DFT results

SiC (P63mc), S_C at the C core of the vacancy-type Frank partial dislocation, 4H polytype, b = 1/4[0001], u = ⟨11-20⟩, stacking-fault plane (0001), lowest-energy core model found, linear defect density 1 per 12.3 Å by r²SCAN (remark: this method missed its lab check in Si) → binding energy to the dislocation (positive = attractive) at a Fermi level 0.57 eV above the VBM 1.37 eV, binding energy to the dislocation (positive = attractive) at a Fermi level 1.74 eV above the VBM 2.36 eV
Si (Fd-3m), Ag_i at the 90° Shockley partial, Burgers vector 1/6⟨112⟩, line along ⟨110⟩, glide plane (111), core structure: glide set, with the single-period reconstruction, one defect per 15.4 Å of line by r²SCAN (remark: this method missed its lab check; the clean core has a lower form, which was corrected for) → binding energy to the dislocation (positive = attractive) at a Fermi level 0.08 eV above the VBM 0.99 eV, binding energy to the dislocation (positive = attractive) at a Fermi level 0.59 eV above the VBM 1.08 eV
InP (F-43m), O on P's site at the perfect screw dislocation, Burgers vector 1/2⟨110⟩, line along ⟨110⟩, core structure: glide set, reconstructed with a double period, one defect per 16.7 Å of line by dielectric-dependent r2SCAN hybrid on r2SCAN geometries (remark: the same calculation in r2SCAN missed its lab check in Si) → defect–dislocation interaction energy at defect charge q = +1, with attraction counted as positive 1.38 eV
GaAs (F-43m), antimony on the arsenic sublattice at the Ga-core 90° Shockley partial dislocation, Burgers vector 1/6⟨112⟩, line along ⟨110⟩, glide plane (111), core structure: glide set, with the double-period reconstruction, one defect per 16.0 Å of line by HSE06 on r2SCAN geometries (remark: the same calculation in r2SCAN missed its lab check in Si) → defect–dislocation interaction energy at defect charge q = 0, with attraction counted as positive 0.41 eV